DFT results

- gallium impurity occupying silicon site 1 in plane 2, surrounded by 4 Si, at an amorphous Ti$_{0.50}$Si$_{0.50}$ contact on silicon (sample 23): r²SCAN volume added by the dopant -0.157 Å³, energy left once the dopant is taken out 0.00012 eV, volume change left once the dopant is taken out, in size 0.032 Å³
- B_Si point defect in layer 1 of Si$_{0.5}$Ge$_{0.5}$/a-Ti$_{0.33}$(Si,Ge)0.67 interface sample 4 (site 2, coordination environment: 2 Ti, 2 Ge, 2 Si): r²SCAN volume added by the dopant -8.47 Å³, energy left once the dopant is taken out 0.00058 eV, volume change left once the dopant is taken out, in size 0.13 Å³
- sulfur replacing germanium at site 4 (surrounded by 2 Ti and 3 Ge) in atomic plane 1 of sample 3 of an amorphous Ti$_{0.50}$Ge$_{0.50}$ contact on germanium: r²SCAN volume added by the dopant -3.80 Å³, energy left once the dopant is taken out 0.0014 eV, volume change left once the dopant is taken out, in size 0.20 Å³
- Se-doped a-Ti$_{0.50}$(Si,Ge)0.50/Si$_{0.5}$Ge$_{0.5}$ contact (wide sample 7, dopant on Si site 2 in plane 2, coordination: 2 Ge + 2 Si): r²SCAN volume added by the dopant 7.86 Å³, energy left once the dopant is taken out 0.00071 eV, volume change left once the dopant is taken out, in size 0.093 Å³
- Se impurity occupying Si site 3 in layer 1 of an amorphous Ti$_{0.50}$Si$_{0.50}$ contact to Si (3 Ti and 3 Si neighbors, wide sample 4): r²SCAN volume added by the dopant 0.607 Å³, energy left once the dopant is taken out 0.00067 eV, volume change left once the dopant is taken out, in size 0.44 Å³
- As impurity occupying Si site 7 in layer 2 of an amorphous Ti$_{0.50}$Si$_{0.50}$ contact to Si (2 Ti and 4 Si neighbors, wide sample 1): r²SCAN volume added by the dopant 4.15 Å³, energy left once the dopant is taken out -0.00024 eV, volume change left once the dopant is taken out, in size 0.099 Å³
- interstitial P in the amorphous film of an a-Ti$_{0.50}$Si$_{0.50}$/Si contact (site 1, 3 Ti and 3 Si neighbors, sample 23): r²SCAN volume added by the dopant 4.78 Å³, energy left once the dopant is taken out 0.00090 eV, volume change left once the dopant is taken out, in size 0.15 Å³
- wide sample 4 of the a-Ti$_{0.50}$(Si,Ge)0.50/Si$_{0.5}$Ge$_{0.5}$ interface with the Ge atom at film site 11 replaced by In (coordination shell of 4 Ti, 2 Ge and 1 Si): r²SCAN volume added by the dopant 6.16 Å³, energy left once the dopant is taken out 0.00099 eV, volume change left once the dopant is taken out, in size 0.21 Å³
- substitutional Sn on Si site 1 (4 Si neighbors) in the film of the amorphous Ti$_{0.33}$Si$_{0.67}$/Si contact (sample 3): r²SCAN volume added by the dopant 8.40 Å³, energy left once the dopant is taken out 0.00063 eV, volume change left once the dopant is taken out, in size 0.23 Å³
- C for Si in plane 1 (site 3, with 2 Y and 3 Si as neighbours) at a contact of amorphous Y0.33Si0.67 on Si, sample 2: r²SCAN volume added by the dopant -12.0 Å³, energy left once the dopant is taken out 0.0012 eV, volume change left once the dopant is taken out, in size 0.96 Å³
- phosphorus impurity occupying silicon site 3 in plane 3, surrounded by 4 Si, at an amorphous Co$_{0.50}$Si$_{0.50}$ contact on silicon (sample 2): r²SCAN volume added by the dopant 0.0846 Å³, energy left once the dopant is taken out 0.00032 eV, volume change left once the dopant is taken out, in size 0.53 Å³
- P for Si in plane 2 (site 2, with 1 Zr and 4 Si as neighbours) at a contact of amorphous Zr0.50Si0.50 on Si, sample 2: r²SCAN volume added by the dopant -3.03 Å³, energy left once the dopant is taken out 0.00077 eV, volume change left once the dopant is taken out, in size 0.032 Å³
- gallium impurity occupying silicon site 10, surrounded by 5 Pt, in an amorphous Pt$_{0.50}$Si$_{0.50}$ contact layer on silicon (sample 3): r²SCAN volume added by the dopant 0.752 Å³, energy left once the dopant is taken out 0.00067 eV, volume change left once the dopant is taken out, in size 0.0079 Å³
- Al for Ge in plane 3 (site 4, with 1 Ti, 1 Ge and 3 Si as neighbours) at a contact of amorphous Ti0.33(Si,Ge)0.67 on Si0.5Ge0.5, sample 4: r²SCAN volume added by the dopant 1.37 Å³, energy left once the dopant is taken out 0.00049 eV, volume change left once the dopant is taken out, in size 0.13 Å³
- Sb for Si in plane 3 (site 3, with 4 Si as neighbours) at a contact of amorphous Ti0.50Si0.50 on Si, sample 1: r²SCAN volume added by the dopant 8.84 Å³, energy left once the dopant is taken out 0.00039 eV, volume change left once the dopant is taken out, in size 0.076 Å³
- Ga substituting for Si in the amorphous Ti$_{0.50}$(Si,Ge)0.50 film of a contact to Si$_{0.5}$Ge$_{0.5}$ (sample 7, site 11, 7 Ti and 2 Si neighbors): r²SCAN volume added by the dopant 1.99 Å³, energy left once the dopant is taken out -0.00028 eV, volume change left once the dopant is taken out, in size 0.29 Å³